First-principles data

B3 zinc(II) oxide, +1.12% shear strain between [110] and [001] by HSE -> threshold energy for strong absorption (10 per micrometer) 2.566 eV, R(589 nm) 14.95 %, refractive index at 589 nm 2.261, 589 nm extinction coefficient 0.000, refractive index at 193 nm 1.921, 193 nm extinction coefficient 0.413 [expt.: unstrained ZnO (P63mc): refractive index = 2.029 (at 589 nm)]
LiNCO (Pm) by HSE -> threshold energy for strong absorption (10 per micrometer) 6.161 eV, R(589 nm) 8.484 %, refractive index at 589 nm 1.822, 589 nm extinction coefficient 0.000, refractive index at 193 nm 2.737, 193 nm extinction coefficient 0.488
silver tetracyanoborate (P-43m), +1.6% biaxial strain in the (001) plane, other dimensions held by GAM -> threshold energy for strong absorption (10 per micrometer) 4.820 eV, R(589 nm) 5.933 %, refractive index at 589 nm 1.644, 589 nm extinction coefficient 0.000, refractive index at 193 nm 2.028, 193 nm extinction coefficient 0.011
In3Al2As3Sb2 (Imm2) by mBEEF -> threshold energy for strong absorption (10 per micrometer) 1.978 eV, R(589 nm) 36.86 %, refractive index at 589 nm 3.978, 589 nm extinction coefficient 0.648, refractive index at 193 nm 1.110, 193 nm extinction coefficient 2.299
strontium aluminum tantalate (P4/mmm), P4/mmm order with 67% unlike pairs by r²SCAN -> threshold energy for strong absorption (10 per micrometer) 4.127 eV, R(589 nm) 13.14 %, refractive index at 589 nm 2.137, 589 nm extinction coefficient 0.000, refractive index at 193 nm 1.751, 193 nm extinction coefficient 0.826
Zn5HgSe3Te3 (P3m1), at 1.5 GPa by r²SCAN -> threshold energy for strong absorption (10 per micrometer) 2.880 eV, R(589 nm) 24.96 %, refractive index at 589 nm 2.980, 589 nm extinction coefficient 0.210, refractive index at 193 nm 1.960, 193 nm extinction coefficient 2.256
MgHg2S3 (Cc) by TASK -> threshold energy for strong absorption (10 per micrometer) 2.911 eV, R(589 nm) 19.62 %, refractive index at 589 nm 2.554, 589 nm extinction coefficient 0.282, refractive index at 193 nm 1.809, 193 nm extinction coefficient 0.307
strontia (P63/mmc), -2% biaxial strain in the (11-20) plane by DD-r2SCANH -> threshold energy for strong absorption (10 per micrometer) 5.964 eV, R(589 nm) 8.464 %, refractive index at 589 nm 1.821, 589 nm extinction coefficient 0.000, refractive index at 193 nm 2.142, 193 nm extinction coefficient 0.216 [expt.: unstrained SrO (Fm-3m): refractive index = 1.802 (extrapolated to infinite wavelength)]